Computed values

formula  symmetry  case  functional  result
La2HfRh4Ge3  P-4m2, tetragonal  -2% biaxial strain in the (100) plane  GGA-PBEsol  DOS near EF (about ±0.2 eV) 0.522 states/eV per atom; strain energy 9.351 meV/atom; average in-plane normal stress (+ tensile, − compressive) -3.948 GPa
Ir5Ni  Pm  at 4 GPa  MACE-MPA-0 (machine-learned potential)  volume per atom 13.8 A^3/atom